Simulation summary

compound & system & theory & remark & result \\
\hline
isolated neutral Ru–In atom pair & lowest-energy state found, with respect to the isolated atoms & scalar-relativistic PBE0 & not checked against measurements & interaction energy (1.4 Å apart) 42.85 eV; interaction energy (1.5 Å apart) 27.82 eV; interaction energy (1.6 Å apart) 17.80 eV; interaction energy (1.8 Å apart) 6.333 eV; interaction energy (2 Å apart) 1.277 eV; interaction energy (2.2 Å apart) -0.772 eV \\
amorphous In-Ga-Zn oxide (In:Ga:Zn = 1:4:1) & Zn atom (neighbours O at 1.91, 1.96 and 1.96 Å; nearest metal Ga at 2.61 Å; 4.74 Å from the defect) at an O vacancy holding one H (charge 0; as H on metal; the missing O was bonded to 1 In, 1 Ga and 2 Zn; nearest metals Zn at 1.7 Å, Zn at 1.9 Å, Ga at 2.2 Å, In at 2.4 Å and Ga at 3.5 Å) & r2SCAN & a learned potential made the glass; this form is never the stable one in HSE06 & net s spin on the atom (in its PAW sphere) 0.040 electrons; net p spin on the atom (in its PAW sphere) 0.052 electrons; net d spin on the atom (in its PAW sphere) 0.020 electrons \\
hexagonal SiC (4H, P6₃mc) with 3.0×10²¹ Sb atoms/cm³ occupying 6.25% of the Si positions & ordered neutral k-site dopants, 4 C neighbors, undoped-host lattice (r2SCAN), site sym. 3m, w/o SOC & LAK on r2SCAN geometries & the same calculation in HSE06 missed its lab check; another form is close in energy, and other methods may prefer it; the Fermi level is uncertain & Fermi level above the valence band edge 3.360 eV \\
amorphous In$_{2}$O$_{3}$ & In atom (bonded to 6 O; 3.62 Å from the defect) at interstitial H (charge +1; as a hydroxyl; nearest metals In at 2.6 Å, In at 2.6 Å, In at 2.6 Å, In at 3.1 Å and In at 3.5 Å) & r2SCAN & such values missed their lab check, which had only other elements; a learned potential made the glass & quadrupole coupling C_Q of ¹¹⁵In -129 MHz; field-gradient asymmetry η 0.87 \\